monoclinic Ta<sub>2</sub>VCN<sub>2</sub> in Pm | r2SCAN | DOS within ~0.2 eV of E<sub>F</sub>: 0.266 states/eV per atom | intraband plasma frequency ω<sub>p</sub> (isotropic average): 3.502 eV | direction-averaged ρλ: 18.75 10⁻¹⁶ Ω m²
rhombohedral Nb<sub>2</sub>Cr<sub>3</sub>Co in R-3m | r2SCAN | DOS within ~0.2 eV of E<sub>F</sub>: 1.513 states/eV per atom | Voigt–Reuss–Hill shear modulus: 67.39 GPa | Young's modulus (Voigt–Reuss–Hill average): 185.0 GPa | C11: 338.2 GPa | C12: 218.9 GPa | C13: 168.7 GPa